First-principles data

Crystal & Case & Method & Remark & Result \\
\hline
anatase TiO$_2$ supercell of 16 formula units containing 4 Sb substituted for Ti and 1 Ti vacancy & stress-free P1 structure, lowest-energy arrangement identified & r2SCAN+rVV10 & not checked against measurements & fractional contribution of oxygen to the valence band edge 0.93; fractional contribution of titanium to the valence band edge 0.05; Ti weight at the conduction band minimum (CBM) 0.91; O weight at the conduction band minimum (CBM) 0.08 \\
NaCl-type CaO with 8 Zn substituted for Ca per 16 formula units & SG P1, 1 SQS cell, unstressed & r2SCAN+rVV10 & not checked against measurements & fractional contribution of oxygen to the valence band edge 0.75; fractional contribution of zinc to the valence band edge 0.24; Zn weight at the conduction band minimum (CBM) 0.45; O weight at the conduction band minimum (CBM) 0.34; Ca weight at the conduction band minimum (CBM) 0.21 \\
LaLuO$_3$ perovskite & film orientation (110), biaxial strain -2%, space group Pnma (No. 62) & r2SCAN+rVV10 & not checked against measurements; 4f levels left out & fractional contribution of oxygen to the valence band edge 0.93; fractional contribution of lutetium to the valence band edge 0.05; La weight at the conduction band minimum (CBM) 0.68; Lu weight at the conduction band minimum (CBM) 0.29 \\
perovskite BaTiO3 with 1 Bi for Ba and 1 Na for Ba in 8 formula units & lowest arrangement found, stress-free, space group Cm & r2SCAN+rVV10 & not checked against measurements; functionals give different space groups & fractional contribution of oxygen to the valence band edge 0.99; Ti weight at the conduction band minimum (CBM) 0.95 \\
(001)-stacked superlattice of perovskite-structured SrTiO$_3$ and SrZrO$_3$ & 2 and 2 cation planes in turn, stress-free, space group Pmc21 & r2SCAN+rVV10 & not checked against measurements & fractional contribution of oxygen to the valence band edge 0.97; Ti weight at the conduction band minimum (CBM) 0.84; O weight at the conduction band minimum (CBM) 0.12 \\
perovskite-phase SrHfO$_3$ with 1 indium substituted for hafnium and 1 hydrogen interstitial for every 8 formula units & stress-free P1 structure, lowest-energy arrangement identified & r2SCAN+rVV10 & not checked against measurements & fractional contribution of oxygen to the valence band edge 0.87; fractional contribution of indium to the valence band edge 0.08; Hf weight at the conduction band minimum (CBM) 0.85; Sr weight at the conduction band minimum (CBM) 0.09; O weight at the conduction band minimum (CBM) 0.06 \\
perovskite BaTiO$_3$ with 2 K on the Ba site and 1 O vacancy in 8 formula units & lowest-energy configuration found, relaxed to zero stress, space group Cm & r2SCAN+rVV10 & not checked against measurements & fractional contribution of oxygen to the valence band edge 0.99; Ti weight at the conduction band minimum (CBM) 0.81; O weight at the conduction band minimum (CBM) 0.15 \\
perovskite-phase CaTiO$_3$ with 1 scandium substituted for titanium and 1 hydrogen interstitial for every 8 formula units & stress-free P1 structure, lowest-energy arrangement identified & r2SCAN+rVV10 & not checked against measurements & fractional contribution of oxygen to the valence band edge 0.96; Ti weight at the conduction band minimum (CBM) 0.95 \\
rutile-phase TiO$_2$ containing 3 Ta and 1 Li in place of Ti atoms per 16 formula units & lowest-energy configuration found, relaxed to zero stress, space group Cm & r2SCAN+rVV10 & not checked against measurements; the rutile cell can't hold a distortion that may lower it & fractional contribution of oxygen to the valence band edge 0.97; Ti weight at the conduction band minimum (CBM) 0.89; O weight at the conduction band minimum (CBM) 0.06; Ta weight at the conduction band minimum (CBM) 0.06 \\
CaTiO$_3$ (perovskite, 8 f.u. cell, 1 Sr in place of Ca, 1 Hf in place of Ti) & SG P1, 1 SQS cell, unstressed & r2SCAN+rVV10 & not checked against measurements & fractional contribution of oxygen to the valence band edge 0.95; Ti weight at the conduction band minimum (CBM) 0.95 \\